At the HISS level, an Y_Zr-H_i pair in HfZrO4 (HZO) (Pc) (M_tot = 0 μ_B at q = 0, M_tot = 1 μ_B at q = -1) (remark: one charge is never the lowest (negative U); from an extrapolated curve; such values missed their lab check) shows a Franck–Condon energy E_FC in final charge state -1, from the ground-state geometry of initial charge state 0 of 1.00 eV and a Huang–Rhys factor in charge state -1, starting from the geometry of charge state 0 of 18.

At the r2SCAN level, K on Ga's site in β-Ga2O3 (C2/m) (on the Ga site with 4 O neighbours at a mean 1.84 Å, net spin 4 μB at charge +2 and 3 μB at charge +1, in a metastable form at charge +1) (remark: the same atoms are lower as another defect; the spin is unsure; one charge would lose its carrier to a band; from an extrapolated curve; such values missed their lab check) shows a Franck–Condon energy E_FC in final charge state +2, from the ground-state geometry of initial charge state +1 of 0.64 eV and a Huang–Rhys factor in charge state +2, starting from the geometry of charge state +1 of 20.